First-principles data

formula; space group; system; functional; calculated band gap [eV]
orthorhombic SnGe₃O₈; #65; -1.2% strain applied along the [010] axis; HSE06@PBE; 3.04
antifluorite Na2Se; Fm-3m; -; GW (G0W0@PBE); 3.46
NbS₂; -; two-dimensional crystal, at the lattice parameters of NbSe₂; revPBE; 0.00
cubic HfSn₃Se₈; #221; -; GGA-PBE; 0.00